Simulation summary

crystal & symmetry & system & functional & remark & result \\
\hline
clean, dimerized Si0.5Ge0.5(100) with p(2x2) dimer buckling & - & C atom (bonded to 3 H and Si; one of 2 alike) of intact adsorbed SiMe2(NMe2)2, adsorption density 0.82 nm⁻² & HSE06 ΔSCF on r2SCAN+rVV10 geometries & its lab check passed, but had no case like this; one random arrangement of the alloy; at best metastable, as a reacted form is lower & binding energy Eb of the carbon 1s level with respect to the vacuum level of the surface without adsorbates (calibrated to one measured line) 289.47 eV \\
m-ZrO2 & - & complex of C at the O position and Ge at the Zr position, charge -1, spin 1/2, on the O site with 4 Zr at a mean 2.21 Å, about C1 symmetry, nucleus: Zr with 6 O at 2.07 to 2.29 Å and 1 C at 2.50 Å, 2.5 Å from the atom with the most spin & PBEsol on HSE06 geometries & this charge is never the stable one; the isotropic part is numerically unsure by about 3 MHz; the isotropic part lacks core polarization & ⁹¹Zr isotropic hyperfine coupling constant -7.20 MHz \\
Ru/o-HfO2/Ru stack in short circuit ((111)-oriented Pca2_1 film, (0001)-oriented metal) & - & 6 cation planes thick, hcp Ru strained to fit the film, abrupt single-domain model, polarization counted from cubic fluorite, polarized from bottom to top, with one O vacancy just above cation plane 4 from the bottom (by its place in the cubic fluorite), on a site that is threefold in the bulk, one per 45 Å², neutral cell, planes counted from the interface that the polarization points away from & r2SCAN+rVV10 & not checked against measurements; the defect may be spread over several sites & DOS at the Fermi level in cation layer 1 0.10 per eV per cation; DOS at the Fermi level in cation layer 2 0.0054 per eV per cation; DOS at the Fermi level in cation layer 3 0.00039 per eV per cation; DOS at the Fermi level in cation layer 4 0.00040 per eV per cation; DOS at the Fermi level in cation layer 5 0.0084 per eV per cation; DOS at the Fermi level in cation layer 6 0.16 per eV per cation \\
amorphous oxide of In and Ga in the atomic ratio 2:1 & - & O atom (bonded to 2 In and 1 Ga; 3.29 Å from the defect) at an O vacancy holding one H (charge -1; as H on metal; the missing O was bonded to 2 In and 1 Ga; nearest metals In at 1.6 Å, Ga at 1.8 Å, In at 2.2 Å, In at 3.5 Å and In at 3.5 Å) & r²SCAN & such values missed their lab check; a learned potential made the glass; it may ionize in a larger cell; metals trap two of the electrons, and in HSE06 such forms are almost never as stable as charge +1 & NQCC C_Q for ¹⁷O 5.46 MHz; quadrupolar asymmetry 0.86 \\
Ge/Al(100) (single adatom) & - & - & r2SCAN+rVV10 & not checked against measurements & adatom binding energy relative to the free atom (negative = bound) -4.345 eV \\
HfO2 on (0001)-oriented GaN & - & O atom (bonded to 3 Hf at 2.05 to 2.14 Å; 3.0 Å from the defect's centre; 1.5 Å into the amorphous HfO2 from the interface at the N face (000-1) of GaN) at an N dangling bond (backed by three Ga) (charge -1; 1.1 Å into the GaN from the interface at the N face (000-1) of GaN) in a stack & PBEsol ΔSCF on HSE06 geometries & atoms' shifts narrowly missed their lab check; one small model of the interface & change in the same atom's O 1s binding energy on introducing the defect -0.17 eV; initial-state component of the O 1s CLS vs. the same atom in the defect-free cell -0.16 eV; ΔEB^final(O 1s), screening term only, vs. the same atom without the defect -0.01 eV \\
cubic Y2O3 & Ia-3 & Zr on Y's site next to a vacancy of O, in its lowest form at each charge & HSEsol & not checked against measurements & P_min (q = +1, EF at VBM), lowest principal value of the elastic dipole tensor Pij (P > 0 for expansion) -6.9 eV; intermediate principal value of the elastic dipole tensor (positive = expansive) for charge state +1, Fermi level at the VBM -5.3 eV; highest elastic dipole principal value for the defect with charge +1, Fermi level at the top of the valence band (expansion positive) -3.6 eV \\
TaN & #187 & vacancy-mediated migration of Bi, substitutional on the N site, paired with V_N & PBEsol on r2SCAN geometries & not checked against measurements; a structure wasn't relaxed in its final electronic state & binding energy of the solute–vacancy pair (positive values mean binding) 0.53 eV \\
Mn-doped ZnO (P63mc, 6.25% of Zn sites substituted, 2.6×10²¹ cm⁻³) & - & periodic dopants in the neutral charge state, lattice vectors of the r2SCAN-relaxed undoped host, spin-orbit effects omitted & r²SCAN & not checked against measurements; the valence band edge is ill-defined & calculated mean position of the lowest majority-spin Mn d level in the band gap above the VBM 0.070 eV; calculated bottom of the lowest majority-spin Mn d level in the gap (above the valence band edge) 0.00 eV; calculated upper edge of the lowest majority-spin Mn d gap state, relative to the VBM 0.18 eV; percentage occupation of the lowest majority-spin Mn d-derived level in the band gap 100 %; share on Mn of the lowest majority-spin Mn d level in the gap 69 % \\
SiO2(101) (α-cristobalite, 4.9 single silanols/nm²) & - & band of the Si-O stretch of OH bonded to Hf and Si (one mode per cell) at the reacting site after the step O-HfI3* + NH3 → O-HfI2(NH2)* + HI (earlier: HfI4 binds at O-H and loses I as HI), lateral cell size 1.6 nm² & rev-vdW-DF2 & not checked against measurements; the product may have lower forms & infrared band strength per cell for out-of-plane polarisation 64 km/mol \\
bixbyite In2O3 & Ia-3 & N on O's site next to interstitial H, net spin 1 μB at charge +3 and 0 μB at charge +2, in a metastable form at charge +3 & r²SCAN & it has rearranged away from the named sites; one charge is never the lowest (negative U); the pair isn't bound at some charges; one charge would lose its carrier to a band & ΔQ (+3/+2) 3.76 amu^½ Å; maximum atomic displacement between charge states +3 and +2 0.62 Å \\
amorphous In-Ga-Zn-O (In:Ga:Zn = 5:1:6) & - & O atom (bonded to 2 In and 2 Zn; 3.01 Å from the defect) at interstitial H (charge -1; as a hydroxyl; nearest metals Zn at 2.2 Å, Zn at 2.4 Å, In at 2.5 Å, Zn at 2.7 Å and In at 2.7 Å) & r²SCAN & not checked against measurements; a learned potential made the glass; it may ionize in a larger cell; metals trap two of the electrons, and in HSE06 such forms are almost never as stable as charge +1; without the cell's charged background, about 0.2 eV higher per unit of positive charge; with the core hole its sign may differ & ΔEB(O 1s, initial state) with respect to the pristine-film O average 0.01 eV; initial-state O 1s core-level shift (CLS) from the same atom's binding energy in the pristine structure -0.02 eV \\
Br-for-OH exchanged (6.9 nm⁻²) reconstructed amorphous InGaZnO4 with OH & - & recoil ejection of InBr from the surface, single trajectory, 8.896 eV kick to the whole InBr group along the outward normal (3 In-O and 2 In-Br surface bonds, In 1.83 Å below the topmost atom), 1.16 nm² cell at 0 K, fragment taken as the kicked atoms with the ligands they carried, less any lost on the way & r2SCAN molecular dynamics & a learned potential made the glass & restoring force on the departing fragment at 20.04 fs 3.16 eV/Å; restoring force on the departing fragment at 38.04 fs 3.40 eV/Å; restoring force on the departing fragment at 59.04 fs 3.08 eV/Å; restoring force on the departing fragment at 83.04 fs 2.34 eV/Å; restoring force on the departing fragment at 116.04 fs 1.69 eV/Å; restoring force on the departing fragment at 152.04 fs 1.29 eV/Å \\
aqueous-phase oxidation of SiF-Si at its Si-Si bond (corner site, H-passivated Si10 cluster, (111) model) by H2O2 with HCl & - & stepwise oxidation mechanism, with 3 additional explicit waters, etchant as a preformed complex at 1 M & PBE0-D3(BJ)/SMD//B3LYP-D4 & this method missed its lab check; in ωB97M-V/SMD it lies below a neighboring minimum, so is no barrier from that side & activation free energy ΔG‡ from the isolated reactants to TS1 at 25 °C (H transfer with formation of the Si-O bond) 89.2 kJ/mol \\
fluorinated α-phase Al2O3(0001) with 15.3 F per square nanometre & - & ligand transfer F* + AlCl(CH3)2 → CH3* + AlFCl(CH3), which hands CH3 to a top Al atom (originally bonded to 3 O and 3 F; already with 1 CH3 in place of as many F), lateral cell area of 1.37 nm² & HSE06-D3(BJ)//r2SCAN+rVV10 & r2SCAN+rVV10 missed its lab check on barriers; a lower path may exist; a surface atom is also pulled from its site; other bonds change too & ΔE‡ relative to the adsorbed state 1.90 eV; saddle-point energy relative to the separated reactants 1.33 eV; backward barrier from the adsorbed product state 0.93 eV \\
β-phase Si3N4 (0001) surface with areal densities of 6.0 NH2/nm² and 6.0 NH/nm² & - & band of the wag of NH2 bonded to N (one mode per cell) at the reacting site after the step N-MoF5* + N2H4 → N-MoF4(NHNH2)* + HF (earlier: MoF6 binds at N-H and loses F as HF; one surface proton had also moved), lateral cell size 1.5 nm² & rev-vdW-DF2 & such values missed their lab check in r2SCAN+rVV10; the product may have lower forms & harmonic frequency 839 cm-1 \\
Si & #227 & Mo dopant on the Si lattice site at the Shockley partial with 90° between its line and Burgers vector, Burgers vector 1/6⟨112⟩, line along ⟨110⟩, glide plane (111), core structure: glide set, with the double-period reconstruction, one defect per 15.4 Å of line & r²SCAN & - & shortest bond length of Mo at the dislocation core in the -1 charge state 2.32 Å; Löwdin charge on Mo at the dislocation core in charge state -1 0.26 e; Hirshfeld-projected atomic moment of molybdenum at the dislocation core for defect charge -1 0.76 μB; distance of the lowest-energy site from the dislocation core centre, charge state -1 0.3 Å; excess Voronoi volume of its most stable site in the clean dislocation core, for charge state -1 2.3 % \\
amorphous oxide of In and Ga in the atomic ratio 3:1 & - & Ga atom (neighbours O at 1.86, 1.87, 1.97 and 2.01 Å; H at 1.69 Å; nearest metal In at 3.19 Å; 1.69 Å from the defect) at an O vacancy holding one H (charge +1; as H on metal; the missing O was bonded to 3 In and 1 Ga; nearest metals Ga at 1.8 Å, In at 2.2 Å, In at 2.3 Å, In at 2.8 Å and Ga at 3.4 Å) & r²SCAN & not checked against measurements; a learned potential made the glass; without the cell's charged background, about 0.2 eV higher per unit of positive charge; with the core hole its sign may differ & ΔEB(Ga 1s, initial state) with respect to the pristine-film Ga average 0.12 eV; initial-state Ga 1s core-level shift (CLS) from the same atom's binding energy in the pristine structure 0.43 eV \\
AlHCp adsorbed on Al/Cu-terminated η2-CuAl(001) (axes b < c < a) & - & - & rev-vdW-DF2 & - & adsorption-induced work function change at a coverage of one adsorbate per 1.23 nm² 0.03 eV; ω_max of the adsorbate (harmonic) 3132 cm-1 \\
layered hexagonal AlN alloyed with Li and Ta (4.17% and 4.17% of the cation sublattice, respectively), flat layers imposed & - & stress-free, Al44Li2Ta2N48 SQS supercell, one configuration & HSE06 on r2SCAN+rVV10 geometries & this method missed its lab check & calculated band gap (counting any defect levels) 3.02 eV \\
amorphous Al2O3 between Mo(110) electrodes with 6.2 more O per nm² & - & O atom (bonded to 1 Al at 1.78 Å, 2 Mo at 2.02 to 2.15 Å and 1 La at 2.35 Å; bonded to the added La; 1.4 Å outside the electrode's outer plane) at La on Mo's site (0.6 Å outside the electrode's outer plane) in a stack & r²SCAN & one small model of the interface; the stack has a lower, rebuilt form & Bader charge on O in the ground state -1.40 e \\
monoclinic HfO2 & #14 & complex of Sn at the Hf position and an interstitial Li atom, N↑ − N↓ equivalent to 1 μB at q = 0 and 0 μB at q = -1, higher-lying local minimum at q = 0 & r²SCAN & one charge is never the lowest (negative U); such values missed their lab check & ΔE_rel at q = 0, initial geometry q = -1 1.10 eV; Huang–Rhys factor in charge state 0, starting from the geometry of charge state -1 23; effective vibrational quantum ħΩ at charge 0 along the generalized coordinate Q between charge states 0 and -1 41 meV; ΔE_rel at q = -1, initial geometry q = 0 1.02 eV; Huang–Rhys factor in charge state -1, starting from the geometry of charge state 0 22; effective vibrational quantum ħΩ at charge -1 along the generalized coordinate Q between charge states 0 and -1 39 meV \\
W5Si3 & #140 & native W interstitial, lowest-energy non-dumbbell interstitial found, in an open site & PBEsol + dilute-defect thermodynamics with r2SCAN vibrations & not checked against measurements & log₁₀ of the thermal-equilibrium defect concentration per lattice site at 400 °C at exact stoichiometry -41.3; base-10 logarithm of the equilibrium number of defects per lattice site at 400 °C in off-stoichiometric material with 0.2 at.% excess silicon -43.5; base-10 logarithm of the equilibrium number of defects per lattice site at 400 °C in off-stoichiometric material with 0.2 at.% excess tungsten -40.2 \\
a (111) superlattice of perovskite BaTiO3 and BaZrO3 & - & 2 and 2 cation planes in turn, stress-free, space group R-3m, pseudocubic axes a ≤ b ≤ c & LDA & not checked against measurements & a 4.043 Å; lattice parameter b 4.043 Å; lattice parameter c 4.043 Å; cell volume divided by the number of formula units 66.07 Å3; mean interoctahedral B–X–B bond angle 179.7 °; largest absolute difference between a cell angle and 90° 0.1 ° \\